Simulation summary

When a surface Co atom (bonded to 9 Co, and to O of the adsorbate; 0.2 Å above the adsorbate-free surface's top heavy atom) beside intact adsorbed EtOH on pristine cobalt (0001) substrate (adsorbate coverage of 1.19 per nm²) is calculated with r2SCAN ΔSCF on r2SCAN+rVV10 geometries (remark: its calibration, in a metal, may not carry over; about the mean of a spin-split line), the Co 2p3/2 core-electron binding energy (CEBE) from EF on a scale anchored to one measured line is 778.32 eV.
We ran PBEsol ΔSCF on r2SCAN+rVV10 geometries on a surface Co atom (bonded to 7 Si, and to Zn of the adsorbate; 0.6 Å below the adsorbate-free surface's top heavy atom) beside reacted ZnMe2 (split into CH3Zn (on Co) and CH3 (on Si)) on bare CoSi2(111), ending in a Si-Co-Si trilayer (coverage 0.91 per nm²) (remark: its lab check passed, but had no case like this; its calibration, in a metal, may not carry over; other products may be lower) and found that its Co 2p3/2 core-electron binding energy (CEBE) from EF on a scale anchored to one measured line is 778.46 eV.